## Mg7Zn (P-6m2), -1% uniaxial strain along [1-100]
BEEF-vdW results
average volume per atom: 21.6 Å^3/atom

## ZrTiNi2Si2 (P-4m2)
hybrid DFT (HSE06) results
average volume per atom: 15.0 Å^3/atom

## ZrSeTe (I212121)
DFT (PBEsol) results
average volume per atom: 34.2 Å^3/atom

## orthorhombic AuCrSc₂C (Cmmm, orthorhombic), UUD spin structure
WC results
remark: doubtful
average volume per atom: 15.4 Å^3/atom

## rhombohedral CdPb₃S₂Se₂ (R3m, rhombohedral)
PET-OMAD-S (machine-learned potential) results
average volume per atom: 25.4 Å^3/atom

## orthorhombic PtTaTe₅ (Cmcm, orthorhombic), under biaxial strain of -1.5% in the (010) plane
r²SCAN+D3(BJ) results
average volume per atom: 27.4 Å^3/atom

## tetragonal Ga₅H₉ (I4mm, tetragonal)
r²SCAN+D3(BJ) results
average volume per atom: 16.0 Å^3/atom

## Sr3PbO4 (Pm-3m)
MACE-MPA-0 (machine-learned potential) results
average volume per atom: 17.8 Å^3/atom

## tetragonal Zn₂Ba₂AsSbF₂ (P4mm, tetragonal)
DFT (PBEsol) results
average volume per atom: 22.0 Å^3/atom

## HfW2Se8 (P-3m1)
r²SCAN+D3(BJ) results
average volume per atom: 28.7 Å^3/atom

## Ca4AuCu3 (Pmm2)
DFT-LDA results
average volume per atom: 22.0 Å^3/atom

## monoclinic Zr₂HfO (C2, monoclinic), pressure: 12 GPa
CHGNet 0.3.0 (machine-learned potential) results
average volume per atom: 16.6 Å^3/atom

## tetragonal CdNa₂SiS₄ (I4̄2m, tetragonal)
DFT (r2SCAN) results
average volume per atom: 24.3 Å^3/atom

## Au2CuBi (Fm-3m)
PET-MAD-S 1.6 (machine-learned potential) results
average volume per atom: 19.6 Å^3/atom

## InB2NSb2 (P3m1)
DFT-LDA results
average volume per atom: 17.0 Å^3/atom

## orthorhombic NiSrSi₂ (Cmcm, orthorhombic)
DFT (r2SCAN) results
average volume per atom: 18.3 Å^3/atom